Computed values

| crystal | symmetry | case | method | remark | computed energy band gap [eV] | observed |
|---|---|---|---|---|---|---|
| MgAl₂P₂ | P6₃/mmc | with the lattice vectors of MgIn₂P₂ | WC | - | 0.00 | - |
| YMnFeSi2 | C2 | - | PBEsol | - | 0.00 | - |
| MgBeSnPbP₄ | I4̄ | - | HSE06 | - | 1.31 | - |
| Mg₂La₃In | Cmmm | - | MS0 | - | 0.00 | - |
| LaSb | P63/mmc | - | HSE06 | doubtful: the gap is so narrow that the bands may be crossed or inverted | 0.09 | LaSb (NaCl type, Fm-3m): band gap = 0 eV (a metal, no gap) |
| Al6Se5S | P3m1 | +1.5% biaxial strain in the (0001) plane | DD-PBE0 | - | 2.07 | - |
| NaAg₃HfS₄ | P4̄3m | - | TPSSh | - | 2.23 | - |
| C14H4Br10 | P-1 | at 3 GPa | LDA | - | 2.25 | - |